Calculated properties

We ran r2SCAN meta-GGA on the (001) facet of Ba(NO$_{3}$)Cl [Pnma, orthorhombic] (Cl termination above Ba) and found that its outer atoms move out from slab middle (Cl) is 0.05 Å.
We ran r2SCAN with HSE06 band edges on Li replacing Zn (LiZn) in cubic spinel ZnIn$_{2}$S$_{4}$ (Δμ at the growth limit of lowest defect ΔH$_{f}$) and found that its formation energy with Fermi level in mid gap is 0.34 eV.